Computed values

transition state of the gas-phase reaction HfCpCl3 + Si(OH)(OSiH3)3 → Hf(OH)Cl3 + Si(OSiH3)3(cyclo[CHCHCHCHCH]), singlet path; second reactant: a molecular model of a lone silanol; surface modeled: silica by ωB97X-D3(BJ) (remark: another of the model's groups binds in the highest saddle, which may lie too low) -> magnitude of the imaginary vibrational frequency 129 cm⁻¹, Hf–O bond length (additional bond between the reactants) 2.28 Å, MBO(Hf–O) for the additional bond between reactants 1 and 2 0.33, C–Si bond length (additional bond between the reactants) 2.66 Å, MBO(C–Si) for the additional bond between reactants 1 and 2 0.21, sum of Hirshfeld charges on the atoms of the first reactant -0.10 e
transition state of the gas-phase abstraction Ti(N(CH3)2)2Cl2 + OH → Ti(CH3NCH2)(N(CH3)2)Cl2 + H2O, doublet path by ωB97X-D3(BJ) -> magnitude of the imaginary vibrational frequency 1469 cm⁻¹, Ti–O bond length (additional bond between the reactants) 2.00 Å, MBO(Ti–O) for the additional bond between reactants 1 and 2 0.68, sum of Hirshfeld charges on the atoms of the first reactant 0.09 e, net spin population (α − β) on the first reactant moiety 0.93
transition state of the gas-phase ligand exchange Nb(CH3)3Cl2 + SiH3N(CH3)2 → Nb(N(CH3)2)(CH3)2Cl2 + SiH3CH3, singlet path by ωB97X-D3(BJ) -> magnitude of the imaginary vibrational frequency 249 cm⁻¹, Nb–Si bond length (additional bond between the reactants) 2.68 Å, MBO(Nb–Si) for the additional bond between reactants 1 and 2 0.36, Nb–H bond length (additional bond between the reactants) 2.08 Å, MBO(Nb–H) for the additional bond between reactants 1 and 2 0.25, sum of Hirshfeld charges on the atoms of the first reactant -0.09 e
the transition state of the gas-phase protolysis MoO2Cl2 + PH3 → MoO2(PH2)Cl + HCl, singlet path by ωB97X-D3(BJ) -> magnitude of the imaginary vibrational frequency 762 cm⁻¹, sum of Hirshfeld charges on the atoms of the first reactant -0.13 e